Computed values

We ran r2SCAN + Landauer transport on the Σ33 (118)[1-10] symmetric tilt grain boundary in bcc Mo (remark: this method missed its lab check) and found that its specific resistance is 0.714 fΩ m², its mean electron reflection probability is 46.9 % and its Landauer conductance per area is 0.6571 ×10¹⁵ S/m².
When the asymmetric 43.2° grain boundary (5 -8 4)/(-10 -2 1) (Σ35) in CsCl-type NiAl is calculated with LAK + Landauer transport (remark: the same calculation in r2SCAN missed its lab check on pure metals' clean boundaries; may depend on the cell's size; a form of nearly equal energy has another resistance), the specific resistance is 0.736 fΩ m², the mean electron reflection probability (incident from the (5 -8 4) grain) is 44.7 %, the mean electron reflection probability (incident from the (-10 -2 1) grain) is 40.9 % and the Landauer conductance per area is 0.5820 ×10¹⁵ S/m².
We ran PBEsol + Landauer transport on the asymmetric 8.2° tilt grain boundary about [0001], (1 -2 1 0)/(3 -8 5 0) in hcp Ru (remark: the same calculation in r2SCAN missed its lab check; a lower structure may exist) and found that its specific resistance is 0.276 fΩ m², its mean electron reflection probability (incident from the (1 -2 1 0) grain) is 28.2 %, its mean electron reflection probability (incident from the (3 -8 5 0) grain) is 28.9 % and its Landauer conductance per area is 1.034 ×10¹⁵ S/m².
We ran r2SCAN + Landauer transport on the asymmetric 35° grain boundary (4 -7 7)/(-8 -3 3) in D022 Al3Ti (remark: this method missed its lab check on pure metals' clean boundaries; a form of nearly equal energy has another resistance; without spin, though a magnetic state lies lower) and found that its specific resistance is 2.39 fΩ m², its mean electron reflection probability (incident from the (4 -7 7) grain) is 55.2 %, its mean electron reflection probability (incident from the (-8 -3 3) grain) is 56.5 % and its Landauer conductance per area is 0.2338 ×10¹⁵ S/m².
We ran LAK + Landauer transport on the fcc Rh(001)/Rh(001) interface with 6.9 × 10¹⁴ C atoms/cm² between the two sides (stacking from bottom to top, close-packed rows parallel) (remark: the same calculation in r2SCAN missed its lab check on sharp joins of pure metals; an idealized interface) and found that its specific resistance is 0.187 fΩ m², its mean electron reflection probability is 31.1 % and its Landauer conductance per area is 1.659 ×10¹⁵ S/m².
We ran PBEsol + Landauer transport on the sigma-3 asymmetric tilt grain boundary (11-1)/(-1-15) with tilt axis [1-10] in fcc Ir (remark: the same calculation in r2SCAN missed its lab check) and found that its specific resistance is 0.497 fΩ m², its mean electron reflection probability (incident from the (11-1) grain) is 47.8 %, its mean electron reflection probability (incident from the (-1-15) grain) is 51.4 % and its Landauer conductance per area is 0.9980 ×10¹⁵ S/m².
When the Σ21 (541)[-111] symmetric tilt grain boundary in bcc Nb is calculated with r2SCAN + Landauer transport (remark: this method missed its lab check), the specific resistance is 0.522 fΩ m², the mean electron reflection probability is 49.4 % and the Landauer conductance per area is 0.9466 ×10¹⁵ S/m².
We ran PBEsol + Landauer transport on the Σ7 (321)[-111] symmetric tilt grain boundary in bcc Ta (remark: the same calculation in r2SCAN missed its lab check) and found that its specific resistance is 0.651 fΩ m², its mean electron reflection probability is 53.5 % and its Landauer conductance per area is 0.8217 ×10¹⁵ S/m².
When the hcp Ru(0001) / C49 ZrSi2(001) junction (stack given from the bottom upwards, 17:4 matched surface cells, coherency strain up to 1.9%, azimuthal misorientation 11° between successive crystals' close-packed rows) is calculated with PBEsol + Landauer transport (remark: the same calculation in r2SCAN missed its lab check on sharp joins of pure metals; an idealized interface; may not be converged), the specific resistance is 3.60 fΩ m², the mean electron reflection probability (incident from the lower Ru) is 88.6 %, the mean electron reflection probability (incident from the upper ZrSi2) is 49.0 % and the Landauer conductance per area is 0.1909 ×10¹⁵ S/m².
When the hcp Ru(0001) / B20 RhSi(001) junction (stack given from the bottom upwards, 14:4 matched surface cells, coherency strain up to 0.5%, azimuthal misorientation 9° between successive crystals' close-packed rows) is calculated with LAK + Landauer transport (remark: the same calculation in r2SCAN missed its lab check on sharp joins of pure metals; an idealized interface; may not be converged; sensitive to the cell, as the crystal has few channels), the specific resistance is 24.3 fΩ m², the mean electron reflection probability (incident from the lower Ru) is 98.0 %, the mean electron reflection probability (incident from the upper RhSi) is 64.8 % and the Landauer conductance per area is 0.03344 ×10¹⁵ S/m².
We ran r2SCAN + Landauer transport on the Ru(0001)/Ru2Al3(110) contact with hcp Ru below and Os2Al3-type Ru2Al3 above (stack given from the bottom upwards, 15:3 matched surface cells, coherency strain up to 1.8%, azimuthal misorientation 25° between successive crystals' close-packed rows) (remark: this method missed its lab check on sharp joins of pure metals; an idealized interface) and found that its specific resistance is 1.92 fΩ m², its mean electron reflection probability (incident from the lower Ru) is 81.5 %, its mean electron reflection probability (incident from the upper Ru2Al3) is 39.1 % and its Landauer conductance per area is 0.3139 ×10¹⁵ S/m².
When the antiphase boundary on (3 1 0) with displacement vector 1/2[1 -1 1] in CsCl-type RhAl is calculated with PBEsol + Landauer transport (remark: the same calculation in r2SCAN missed its lab check on pure metals' clean boundaries), the specific resistance is 1.49 fΩ m², the mean electron reflection probability is 40.7 % and the Landauer conductance per area is 0.2739 ×10¹⁵ S/m².